Compound	Space group	Method	Result
Zr2Al3	Fdd2	r2SCAN	stiffness matrix element C44 77.7 GPa; stiffness matrix element C55 84.7 GPa; stiffness matrix element C66 55.4 GPa
Fe₂ZrF₈	C2/m	r2SCAN+U	stiffness matrix element C11 126 GPa; stiffness matrix element C12 33.6 GPa; stiffness matrix element C13 51.9 GPa; stiffness matrix element C22 166 GPa; stiffness matrix element C23 33.0 GPa; stiffness matrix element C33 100 GPa
Ta₄GaC₂P	P6̄m2	r2SCAN	stiffness matrix element C11 368 GPa; stiffness matrix element C12 110 GPa; stiffness matrix element C13 176 GPa; stiffness matrix element C33 344 GPa; stiffness matrix element C44 182 GPa
BaPt₂Ga	Pmmn	r2SCAN	stiffness matrix element C44 17.1 GPa; stiffness matrix element C55 12.1 GPa; stiffness matrix element C66 32.7 GPa
Ti₄VSiSb₂	I4/mcm	r2SCAN	stiffness matrix element C11 241 GPa; stiffness matrix element C12 92.4 GPa; stiffness matrix element C13 61.8 GPa; stiffness matrix element C33 241 GPa; stiffness matrix element C44 60.2 GPa; stiffness matrix element C66 88.2 GPa
FeGaGe	Fddd	r2SCAN	stiffness matrix element C11 175 GPa; stiffness matrix element C12 76.4 GPa; stiffness matrix element C13 50.2 GPa; stiffness matrix element C22 199 GPa; stiffness matrix element C23 45.0 GPa; stiffness matrix element C33 242 GPa
SrAg₃In	Cm	r2SCAN	stiffness matrix element C44 5.9 GPa; stiffness matrix element C55 22.0 GPa; stiffness matrix element C66 22.7 GPa; stiffness matrix element C15 -2.1 GPa; stiffness matrix element C25 -3.1 GPa; stiffness matrix element C35 -7.4 GPa
monoclinic LiYO₂	-	r2SCAN	stiffness matrix element C44 56.9 GPa; stiffness matrix element C55 61.8 GPa; stiffness matrix element C66 49.5 GPa; stiffness matrix element C15 35.7 GPa; stiffness matrix element C25 3.5 GPa; stiffness matrix element C35 24.2 GPa
ScTiGa₆	P4/mmm	r2SCAN	stiffness matrix element C11 131 GPa; stiffness matrix element C12 84.5 GPa; stiffness matrix element C13 66.1 GPa; stiffness matrix element C33 154 GPa; stiffness matrix element C44 28.1 GPa; stiffness matrix element C66 42.5 GPa
Nd₅Cu₅O₁₃	P2/m	r2SCAN	stiffness matrix element C46 0.0 GPa
Ca₃Ag₂	P4/mbm	r2SCAN	stiffness matrix element C11 51.4 GPa; stiffness matrix element C12 24.6 GPa; stiffness matrix element C13 29.0 GPa; stiffness matrix element C33 42.0 GPa; stiffness matrix element C44 18.2 GPa; stiffness matrix element C66 14.5 GPa
FeNbF₆	P1̄	r2SCAN+U	stiffness matrix element C44 34.2 GPa; stiffness matrix element C55 24.9 GPa; stiffness matrix element C66 21.2 GPa; stiffness matrix element C14 16.5 GPa; stiffness matrix element C15 1.4 GPa; stiffness matrix element C16 -0.6 GPa
MnFeP₂	Pmn2₁	r2SCAN	stiffness matrix element C44 118 GPa; stiffness matrix element C55 105 GPa; stiffness matrix element C66 127 GPa
Y₃Ga₂Sn₂	Immm	r2SCAN	stiffness matrix element C11 150 GPa; stiffness matrix element C12 50.8 GPa; stiffness matrix element C13 37.7 GPa; stiffness matrix element C22 109 GPa; stiffness matrix element C23 32.4 GPa; stiffness matrix element C33 163 GPa
Y₄CoSn₈	Pmm2	r2SCAN	stiffness matrix element C11 133 GPa; stiffness matrix element C12 47.0 GPa; stiffness matrix element C13 39.7 GPa; stiffness matrix element C22 121 GPa; stiffness matrix element C23 45.5 GPa; stiffness matrix element C33 88.1 GPa
Pr₂Co₂Al	Immm	r2SCAN	stiffness matrix element C44 22.4 GPa; stiffness matrix element C55 13.1 GPa; stiffness matrix element C66 31.0 GPa
ordered Sr₄.₅Ca₀.₅Si₃	I4/m	r2SCAN	stiffness matrix element C11 67.5 GPa; stiffness matrix element C12 18.6 GPa; stiffness matrix element C13 22.4 GPa; stiffness matrix element C33 53.1 GPa; stiffness matrix element C44 25.2 GPa; stiffness matrix element C66 34.6 GPa
HfZn₂Ga₅	C2/m	r2SCAN	stiffness matrix element C44 56.1 GPa; stiffness matrix element C55 41.0 GPa; stiffness matrix element C66 27.6 GPa; stiffness matrix element C15 -18.9 GPa; stiffness matrix element C25 -8.3 GPa; stiffness matrix element C35 -26.7 GPa
C₁₂H₁₂FeO₆	P2₁/c	r2SCAN+rVV10	stiffness matrix element C44 15.8 GPa; stiffness matrix element C55 25.7 GPa; stiffness matrix element C66 21.7 GPa; stiffness matrix element C15 -51.5 GPa; stiffness matrix element C25 -14.0 GPa; stiffness matrix element C35 -12.6 GPa
ScHfCu₂Al₄	Amm2	r2SCAN	stiffness matrix element C11 179 GPa; stiffness matrix element C12 108 GPa; stiffness matrix element C13 57.2 GPa; stiffness matrix element C22 204 GPa; stiffness matrix element C23 52.8 GPa; stiffness matrix element C33 238 GPa
AuSn	P2₁/m	r2SCAN	stiffness matrix element C46 -5.9 GPa
NaTlAl2Cl8	R-3	r2SCAN+rVV10	stiffness matrix element C15 0.7 GPa
Ca₂MgPt₂Ga₃	Cm	r2SCAN	stiffness matrix element C44 57.9 GPa; stiffness matrix element C55 25.4 GPa; stiffness matrix element C66 29.1 GPa; stiffness matrix element C15 -3.1 GPa; stiffness matrix element C25 5.1 GPa; stiffness matrix element C35 -0.4 GPa
SrCu₄F₁₂	Im3̄	r2SCAN	stiffness matrix element C11 121 GPa; stiffness matrix element C12 4.4 GPa; stiffness matrix element C44 36.1 GPa
YPdAl₃	Pnma	r2SCAN	stiffness matrix element C11 178 GPa; stiffness matrix element C12 56.7 GPa; stiffness matrix element C13 63.8 GPa; stiffness matrix element C22 171 GPa; stiffness matrix element C23 68.8 GPa; stiffness matrix element C33 164 GPa
Ir2TaGa	P4/mmm	r2SCAN	stiffness matrix element C11 469 GPa; stiffness matrix element C12 160 GPa; stiffness matrix element C13 197 GPa; stiffness matrix element C33 422 GPa; stiffness matrix element C44 141 GPa; stiffness matrix element C66 99.4 GPa
Ba₈V₇O₂₂	C2/m	r2SCAN+U	stiffness matrix element C46 -2.5 GPa
C15 TiBe₂	-	r2SCAN	stiffness matrix element C11 270 GPa; stiffness matrix element C12 56.9 GPa; stiffness matrix element C44 129 GPa
spodiosite-type Ca₂(AsO₄)Cl	-	r2SCAN	stiffness matrix element C44 37.9 GPa; stiffness matrix element C55 28.7 GPa; stiffness matrix element C66 41.5 GPa
Nb₂MoZn	P4/mmm	r2SCAN	stiffness matrix element C11 308 GPa; stiffness matrix element C12 136 GPa; stiffness matrix element C13 134 GPa; stiffness matrix element C33 242 GPa; stiffness matrix element C44 77.1 GPa; stiffness matrix element C66 89.3 GPa
YGaI	P3̄m1	r2SCAN+rVV10	stiffness matrix element C11 104 GPa; stiffness matrix element C12 23.3 GPa; stiffness matrix element C13 12.2 GPa; stiffness matrix element C33 40.1 GPa; stiffness matrix element C44 12.1 GPa; stiffness matrix element C14 4.5 GPa
ScHf₂CuAu₂Zn₃	Amm2	r2SCAN	stiffness matrix element C44 49.1 GPa; stiffness matrix element C55 90.1 GPa; stiffness matrix element C66 83.3 GPa